barium neodymium zinc oxide BaNd2ZnO5 in I4/mcm, at 300 K by r2SCAN -> phonon frequency below which 50% of the heat is carried 55 cm^-1, phonon frequency below which 90% of the heat is carried 209 cm^-1